DFT results

ZnP₄ in P2₁/c by DFT (LDA) (remark: without LO-TO splitting) → top zone-centre optical mode 478 cm-1
B₂AsSb in P4̄m2, -1% (001) biaxial strain by DFT-r2SCAN (remark: without LO-TO splitting) → top zone-centre optical mode 692 cm-1
PbAl₂ in P3̄m1 by EAM (force field) (remark: without LO-TO splitting) → top zone-centre optical mode 232 cm-1
Ni₂RuIrSi₄ in Pm by PET-OMat-S (machine-learned potential) (remark: without LO-TO splitting) → top zone-centre optical mode 417 cm-1
FeNbP in F4̄3m by PET-OMat-S (machine-learned potential) (remark: without LO-TO splitting) → top zone-centre optical mode 313 cm-1
Pb2SnTiO6 in Pmm2 by DFT-r2SCAN (remark: without LO-TO splitting) → top zone-centre optical mode 722 cm-1
zincblende MgSe in F4̄3m by DFT-PBE (remark: doubtful; without LO-TO splitting) → top zone-centre optical mode 262 cm-1
InScO₃ in P6₃/mmc by DFT-PBE (remark: without LO-TO splitting) → top zone-centre optical mode 612 cm-1
GaIn₂As₃ in I4̄m2, +2.4% (001) biaxial strain by PET-OMat-S (machine-learned potential) (remark: without LO-TO splitting) → top zone-centre optical mode 220 cm-1
Cd₂RuSc in Fm3̄m by DFT-PBE (remark: without LO-TO splitting) → top zone-centre optical mode 210 cm-1
TiAl2 in Cmmm by PET-OMat-S (machine-learned potential) (remark: without LO-TO splitting) → top zone-centre optical mode 346 cm-1
Ta₂LiKO₆ in R3m by DFT-PBE (remark: without LO-TO splitting) → top zone-centre optical mode 920 cm-1